When Lu₂AsPO₈ (I4̄m2, No. 119) is calculated with r²SCAN, the mass per unit volume is 6.671 g/cm3, the average nearest-neighbor distance is 1.724 Å, the a is 6.898 Å, the c lattice constant is 6.108 Å and the mean bond length at the P site for 4-fold coordination is 1.544 Å.
We ran r²SCAN on LaPt₅P (P4/mmm, No. 123) and found that its mass per unit volume is 15.71 g/cm3, its average nearest-neighbor distance is 2.589 Å, its a is 4.070 Å, its c lattice constant is 7.306 Å and its mean radius of the first coordination shell around the platinum site is 2.881 Å.
When Rb2NaZnF6 (Fm-3m) is calculated with r²SCAN, the mass per unit volume is 4.164 g/cm3, the average nearest-neighbor distance is 2.184 Å, the a is 8.413 Å and the mean distance d_avg of the 12 nearest atoms from the Rb site is 2.979 Å.
When Ru₂Ir (P6̄m2, No. 187) is calculated with r²SCAN, the mass per unit volume is 15.90 g/cm3, the average nearest-neighbor distance is 2.649 Å, the a is 2.713 Å, the c lattice constant is 12.92 Å and the mean distance d_avg of the 12 nearest atoms from the Ir site is 2.697 Å.
We ran r²SCAN on half-Heusler NbIrGe and found that its mass per unit volume is 11.07 g/cm3, its average nearest-neighbor distance is 2.593 Å, its a is 5.988 Å and its mean distance d_avg of the 4 nearest atoms from the Ge site is 2.593 Å.
When Sc₆SnSiO₂ (Fm3̄m, No. 225) is calculated with r²SCAN, the mass per unit volume is 4.462 g/cm3, the average nearest-neighbor distance is 2.366 Å, the a is 8.741 Å, the mean bond length at the Sn site for 12-fold coordination is 3.090 Å and the mean bond length at the Si site for 12-fold coordination is 3.090 Å.
When LaScO₃ (P6̄m2, No. 187) is calculated with r²SCAN, the mass per unit volume is 4.131 g/cm3, the average nearest-neighbor distance is 2.221 Å, the a is 5.979 Å, the c lattice constant is 3.011 Å and the mean distance d_avg of the 6 nearest atoms from the Sc site is 2.174 Å. Experiment gives LaScO3 (perovskite, Pnma) a density of 5.786 g/cm³ (from unit-cell volume).
We ran r²SCAN on SrFePtP₂ (I4̄m2, No. 119) and found that its mass per unit volume is 7.442 g/cm3, its average nearest-neighbor distance is 2.499 Å, its a is 3.848 Å, its c lattice constant is 12.07 Å and its mean distance d_avg of the 4 nearest atoms from the Pt site is 2.318 Å.